Task: estimate the r2SCAN molecular dynamics result for the recoil ejection of Hf from the surface of adsorbate-free monoclinic HfO2(001) surface after reconstruction (kick 50° from the outward normal at a random open azimuth to the Hf atom, which has 5 Hf-O bonds to the surface and lies 0.92 Å below the highest atom, 1.06 nm² cell at 0 K) (remark: not checked against measurements).
Answer: estimated asymptotic outward kinetic energy of HfO2 for an initial recoil energy of 43.3 eV 0.60 eV, estimated asymptotic outward kinetic energy of HfO2 for an initial recoil energy of 45.68 eV 0.22 eV and estimated asymptotic outward kinetic energy of HfO2 for an initial recoil energy of 51.12 eV 4.60 eV